Simulation summary

compound  space group  method  density [g cm⁻³]  energy above the convex hull of competing phases [meV/atom]  atomisation energy per atom [eV per atom]  DOS at the Fermi level [per eV per atom]
monoclinic ZrTaSe₄  P2/m  r2SCAN  6.55  42  5.18  0.36